[r²SCAN] AlTaO4 [C2/m]: hole effective mass along b = 2.9 m₀, hole effective mass at 16 degrees from the direction perpendicular to the ab plane = 3.0 m₀, hole effective mass at 16° from the a axis = 7.3 m₀
[r²SCAN] Mn1 Np1 O8 Y2 [C2/m, No. 12]: hole effective mass along b = 2.0 m₀, effective mass of holes in the c direction = 22 m₀